PBEsol predicts that Ge₆Si₅C in P3m1 has a formation energy per atom of 0.25 eV/atom. PBE gives Sn2ZrTiO6 in I4mm (remark: doubtful) an electron band mass of 1.07 m0.